Calculated properties

- clean Si(001)-(2×1) under −3.0% biaxial strain, reaction SiH4(g) → SiH3* + H* (dissociative adsorption) at the two atoms of one dimer (bare Si and bare Si), A = 2.22 nm² per surface cell: RPBE//r2SCAN+rVV10 (remark: r2SCAN+rVV10 missed its lab check on barriers) transition-state energy relative to the adsorbed state 0.35 eV, E$_{TS}$ − E(separated reactants) 0.37 eV, activation energy of the reverse reaction 1.96 eV